Simulation summary

rhombohedral ordered GaP0.5Sb0.5 [R3m], -1% isotropic strain within the (0001) plane
functional: r²SCAN
average volume per atom: 24.0 Å3/atom

tetragonal AlBiN2 [P4/mmm]
functional: MACE-MPA-0 (machine-learned potential)
average volume per atom: 13.9 Å3/atom

monoclinic N7Nb2Ta2V3 [C2/m]
functional: r²SCAN
average volume per atom: 10.0 Å3/atom

orthorhombic Ge2O6Zr [C222]
functional: PET-OMat-S (machine-learned potential)
average volume per atom: 19.8 Å3/atom